First-principles data

With r2SCAN+rVV10, we obtain for interstitial H in alpha-SnO (P4/nmm) a d_NN(H–Sn) at q = +1 of 1.71 angstrom.